Ca2GaSi (space group Amm2), (010) surface, 4.4 Å film by vdW-DF-cx -> workfunction 1.0 eV
BaCaAu2 (space group P4/mmm), (110) surface, 10.6 Å film by DFT (PBEsol) -> workfunction 2.6 eV
Nb₅Se₄(101) slab (space group I4/m, no. 87), thickness t = 9.7 Å by SG4 -> workfunction 3.7 eV
Pt₂SnBi(112̄0) slab (space group P6̄m2, no. 187), thickness t = 8.5 Å by optB86b-vdW -> workfunction 4.6 eV
CaScSe2 (space group P4/nmm), (100) surface, 7.9 Å film by r2SCAN+rVV10 -> workfunction 2.8 eV
W₂ReS₆ (space group Cm, no. 8), 2D sheet, N = 2 layers by rev-vdW-DF2 -> workfunction 4.2 eV
TiCu₂, slab cut parallel to the (101̄0) plane, ~7 Å thick, outermost Cu replaced by Ag by DFT (r2SCAN) -> workfunction 4.5 eV
TaFeGe(010) slab (space group Pnma, no. 62), thickness t = 5.7 Å by DFT (PBEsol) -> workfunction 4.5 eV
RuPt (space group R-3m), (10-11) surface, 7.0 Å film by hybrid DFT (HSE06) -> workfunction 5.3 eV
Mg2Au4AgAl (space group R-3m), (11-20) surface, 9.1 Å film by DFT (PBEsol) -> workfunction 4.4 eV
TaO(110) slab (space group Pm3̄m, no. 221), thickness t = 9.9 Å by HISS (remark: doubtful) -> workfunction 3.1 eV
MgLaCuZn(110) slab (space group F4̄3m, no. 216), thickness t = 7.3 Å by r2SCAN+D4+SOC -> workfunction 3.1 eV
CaCo₄Sn₆(001) slab (space group I4̄2m, no. 121), thickness t = 13.9 Å by BLYP -> workfunction 4.2 eV
Co₈Au(001) slab (space group I4/mmm, no. 139), thickness t = 3.5 Å by DFT (PBEsol) -> workfunction 4.9 eV
ZrPo (space group P63/mmc), (10-10) surface, 13.0 Å film by BLYP -> workfunction 3.2 eV
TiMnS₄ (space group P2/m, no. 10), 2D sheet, N = 2 layers by HSE12s (remark: doubtful: this k-mesh is coarse for a metal) -> workfunction 6.1 eV
Mn₂AlSi(100) slab (space group I4/mmm, no. 139), thickness t = 3.7 Å by DFT (r2SCAN) -> workfunction 4.3 eV
Ag3Cu2Al3 (space group R3m), (11-20) surface, 5.7 Å film by DFT (r2SCAN) -> workfunction 4.2 eV
Au₈Ag₃, slab cut parallel to the (100) plane, approx. thickness: 13 Å, orientation: {510} (parent cubic basis), substitution: Cu for outermost Au by hybrid DFT (HSE06) -> workfunction 4.5 eV
HfZr₂NbN₄(112̄0) slab (space group R3̄m, no. 166), thickness t = 6.4 Å by optB88-vdW -> workfunction 3.3 eV
NpAu2Si2 (space group I4/mmm), (100) surface, 8.3 Å film by DFT (PBEsol) -> workfunction 4.3 eV
Y₄ScSb₅, slab cut parallel to the (100) plane, approximately 14 Å thick, {310} in cubic notation by hybrid DFT (HSE06) -> workfunction 4.2 eV
PtGe₂(110) slab (space group Pnnm, no. 58), thickness t = 12.7 Å by DFT (r2SCAN) -> workfunction 4.4 eV
Bi₂Sb₂Te₃(112̄0) slab (space group R3̄m, no. 166), thickness t = 6.6 Å by rSCAN -> workfunction 4.6 eV